DFT results

compound & symmetry & method & net spin moment [μB/atom] \\
\hline
Ag$_{2}$InGe (silver indium germanide) & Cmmm, no. 65 & r²SCAN & 0.0 \\